1. monoclinic Ti2WAl2 (C2/m), pressure: 10 GPa: r2SCAN+SOC computed band-gap energy 0.0 eV
2. orthorhombic HfZr2N (Cmc2_1): DFT (LDA) computed band-gap energy 0.0 eV
3. tetragonal Ba9Ge4O (I4/m), under uniaxial strain of +1% in the [001] direction: hybrid DFT (HSE06) computed band-gap energy 0.4 eV
4. VS2H (R3m), on the lattice of NbS2H: DFT (LDA) computed band-gap energy 0.2 eV